r²SCAN gives C interstitial at the coincidence-site-lattice interface between tetragonal MoSi2(110) and N-terminated TiN(111) (most favorable segregation site, 1 solute per 0.71 nm², supercell with 4:9 surface cells, rotation angle 0.1°, in-plane strains in TiN of 0.9% and 0.6%) (remark: an idealized interface, with no sites tried inside the TiN) a d_min(C-Si) at the C solute of 1.83 Å, a d_min(C-Mo) at the C solute of 2.45 Å, a C solute charge from Bader analysis of -2.54 e and a Voronoi atomic volume of segregated C of 10.9 Å^3.
r²SCAN gives interstitial C at the coincidence interface of Si-terminated CoSi2(111) with Si-terminated 3C-SiC(111) (most stable site, one solute atom per 1.10 nm², matched at 9:13 surface cells, rotated by 13.9°, SiC strained by 1.5% and 1.5%) (remark: an idealized interface, with no sites tried inside the SiC) a d_min(C-Si) at the C solute of 1.82 Å, a d_min(C-Co) at the C solute of 2.02 Å, a C solute charge from Bader analysis of -2.37 e and a Voronoi atomic volume of segregated C of 9.2 Å^3.
r²SCAN gives C at the metal/ceramic-type coincidence boundary joining Ir(111) to the Si-terminated (111) face of 3C-SiC (most favorable segregation site, 1 solute per 0.77 nm², supercell with 4:3 surface cells, rotation angle 30°, in-plane strains in SiC of 1.9% and 1.9%) (remark: an idealized interface, with no sites tried inside the SiC) a d_min(C-Si) at the C solute of 1.82 Å, a d_min(C-Ir) at the C solute of 1.91 Å, a C solute charge from Bader analysis of -1.07 e and a Voronoi atomic volume of segregated C of 10.2 Å^3.
r²SCAN gives C replacing Si at the Σ5 (210) symmetric tilt boundary about [001] in fluorite-structured NiSi2 (ground-state solute position, one solute per 1.30 nm² of boundary) a d_min(C-Si) at the C solute of 1.92 Å, a d_min(C-Ni) at the C solute of 2.03 Å, a C solute charge from Bader analysis of -2.67 e, a magnetic moment of the C solute (Hirshfeld) of 0.00 μ_B and a Voronoi atomic volume of segregated C of 11.5 Å^3.
r²SCAN predicts that the C_Si substitutional defect at the (114) symmetric [1-10]-tilt grain boundary in C11b WSi2 (ground-state solute position, one solute per 0.82 nm² of boundary) has a d_min(C-Si) at the C solute of 1.82 Å, a d_min(C-W) at the C solute of 2.06 Å, a C solute charge from Bader analysis of -1.70 e and a Voronoi atomic volume of segregated C of 11.4 Å^3.